Computed values

PBEsol predicts that tetragonal Rb3KSe2 (rubidium potassium selenide) (space group P-4m2, tetragonal) has a V/N of 40.5 Å3/atom.